Computed values

Formula & Symmetry & System & Functional & Result \\
\hline
Cs$_{2}$WO(O$_{2}$)F$_{4}$ & P-1, triclinic & - & r2SCAN+rVV10 & calculated density 5.45 g/cm3; ΔE vs. competing phases 65 meV/atom; cohesive energy (E$_{coh}$) 4.80 eV per atom \\
InHf4S8 & F-43m & - & r²SCAN & formation energy -1.56 eV per atom \\
KLiAgSbS$_{4}$ & I-4, tetragonal & (001) surface plane & r2SCAN+rVV10 & surface energy σ 0.43 J/m^2 \\
HgZn$_{3}$Se$_{3}$S & Cm, monoclinic & (221) surface plane & r2SCAN+rVV10 & surface energy σ 0.50 J/m^2 \\